Computed values

According to LAK on r2SCAN geometries, an O atom (bonded to 1 In and 2 Zn; 3.53 Å from the defect) at an O vacancy (charge +2; the missing O was bonded to 1 In, 1 Ga and 1 Zn; nearest metals In at 2.3 Å, Zn at 2.4 Å, Ga at 2.7 Å, Zn at 2.9 Å and Zn at 3.5 Å) in low-density amorphous InGaZnO4 (4.75 g/cm³) (remark: such values missed their lab check; a learned potential made the glass; includes a lasting rearrangement of the glass) has a ¹⁷O QCC (C_Q) of 3.78 MHz.